First-principles data

PBEsol run on triclinic Cu5SbAs2Se8 (P1), close pair finished: density of electronic states g(E) within roughly 0.4 eV on either side of the Fermi level = 0.368 states/eV per atom, energy change ΔE on forming the pair from isolated defects = -0.914 eV
r2SCAN run on TiSbSe4, two-dimensional (2D) nanosheet finished: density of electronic states g(E) within roughly 0.4 eV on either side of the Fermi level = 0.305 states/eV per atom
PBEsol run on hexagonal InHf3 (P63/mmc) finished: density of electronic states g(E) within roughly 0.4 eV on either side of the Fermi level = 0.856 states/eV per atom, Voigt–Reuss–Hill shear modulus = 54.93 GPa, isotropic Young's modulus in the Voigt–Reuss–Hill (VRH) scheme = 142.1 GPa, C11 = 183.1 GPa, C12 = 86.27 GPa, C13 = 68.12 GPa
r²SCAN+D3(BJ)-ATM run on rhombohedral Pt3RhBa8 (R-3m), neutral O in an interstitial position, 24-atom cell finished: density of electronic states g(E) within roughly 0.4 eV on either side of the Fermi level = 0.562 states/eV per atom
r2SCAN run on orthorhombic Pd3YBa2Sb4 (C222), Ag replacing Pd (4-fold site), 1 in 9 finished: density of electronic states g(E) within roughly 0.4 eV on either side of the Fermi level = 0.295 states/eV per atom
LDA run on TiNi2Si2 (I4/mmm), neutral Ni vacancy, 25-atom cell finished: density of electronic states g(E) within roughly 0.4 eV on either side of the Fermi level = 0.643 states/eV per atom
r2SCAN run on Zr2AgIn (I4/mmm), Mg substituting for In, 1 in 8 finished: density of electronic states g(E) within roughly 0.4 eV on either side of the Fermi level = 0.925 states/eV per atom
WC run on L12 Fe3Ga (Pm-3m), Be substituting for Fe, 16.7% Be finished: density of electronic states g(E) within roughly 0.4 eV on either side of the Fermi level = 0.679 states/eV per atom, spin polarization ratio near the Fermi energy = -42.77 %, total spin magnetic moment of the cell = 9.987 μB, highest spin moment of any atom = 2.024 μB